HSE12 gives the (001) BaAg2GeS4 surface in I222 (thickness t = 4.0 Å) a theoretical band gap of 3.5 eV. Measurements on bulk BaAg2GeS4 (tetragonal, I-42m) find a band gap of 2.02 eV.

MN12-SX predicts that Cs6GaBAs4 in C2 has a theoretical band gap of 1.2 eV.

r²SCAN predicts that RuNi3Al4 in P4/mmm has a theoretical band gap of 0.0 eV.

HSE predicts that a (10-10)-oriented slab of La6GaSb2 (thickness ≈ 15 Å, indices referred to the ordered cell, Y substituted for the outermost La) has a theoretical band gap of 0.0 eV.

HSE gives the (110) surface of MgPt8 in I4/mmm (11.7 Å film) a theoretical band gap of 0.0 eV.

HSE predicts that the (010) HgSbTeI surface in Cm (thickness t = 6.4 Å) has a theoretical band gap of 1.5 eV.

HISS predicts that InSiO3 in P-31m has a theoretical band gap of 5.2 eV.

r2SCAN+SOC gives the (110) CoNiCuAl surface in F-43m (thickness t = 4.0 Å) a theoretical band gap of 0.0 eV.

HSEsol predicts that MgHg2Se3 in Imm2 has a theoretical band gap of 0.9 eV.

HISS gives the (001) surface of Fr5HF4 in I4/m (9.2 Å film) a theoretical band gap of 3.5 eV.

r²SCAN predicts that ordered Mg0.4Hg0.2Zn0.4Te in Imm2 has a theoretical band gap of 1.4 eV.

GGA-PBEsol gives MgPb6S7 in C2/m a theoretical band gap of 0.6 eV.

HSE predicts that a (001)-oriented slab of Tl2ZrBr6 (thickness ≈ 12 Å, indices referred to the ordered cell, Cl substituted for the outermost Br) has a theoretical band gap of 3.6 eV.

HISS gives the (001) Cr2Rh3 surface in I4/mmm (thickness t = 9.1 Å) a theoretical band gap of 0.0 eV.

r²SCAN predicts that VTaO4 in P2_1/c has a theoretical band gap of 0.2 eV.

HSE gives the (110) surface of Mg2Pd3Zn in P4/mmm (6.3 Å film) a theoretical band gap of 0.0 eV.